First-principles data

Within r²SCAN, a germanium-on-aluminum substitution (Ge_{Al}) in MoCuAl4 [I4/mmm, No. 139] (1/16 substitution) is found to have a length of lattice vector a of 6.169 Å, a lattice constant c of 5.507 Å, an average distance from the dopant site to its 10 nearest neighbors of 2.825 Å and a volume change per atom of -0.256 %.
Y2Rh3Cu [R-3m] was studied in r²SCAN, where its length of lattice vector a equals 5.403 Å and its lattice constant c equals 12.25 Å.
Within r²SCAN, TaRu5Al4 [P4/mmm, No. 123] is found to have a length of lattice vector a of 3.042 Å and a lattice constant c of 14.95 Å.
Within r²SCAN, a tin-on-indium substitution (Sn_{In}) in Mg3Au2In [Pmc2_1, No. 26] (1/4 substitution) is found to have a length of lattice vector a of 4.439 Å, a length of lattice vector b of 8.505 Å, a lattice constant c of 6.265 Å, an average distance from the dopant site to its 13 nearest neighbors of 3.160 Å and a volume change per atom of 0.440 %.